Simulation summary

1. CHf5N4 (space group I4/m): PET-OMAD-S (machine-learned potential) incompressibility 262 GPa
2. AgAlCu (100) surface (space group Imm2), d_slab = 6.0 Å: PET-MAD-S 1.6 (machine-learned potential) (remark: doubtful) surface energy σ 1.44 J m-2
3. ordered Ta0.5Nb0.5N (space group P-6), C-on-N substitution (CN) (next to 2 Nb and 3 Ta), 1 in every 18 substituted: DFT (PBEsol) substitution energy E_sub 1.65 eV
4. lead(II) oxalate (space group P-1): HSE06@PBE calculated minimum direct energy gap 4.119 eV